First-principles data

* IrSbTe in P213: HSE06 harmonic mean of the directional hole effective masses 0.257 m_0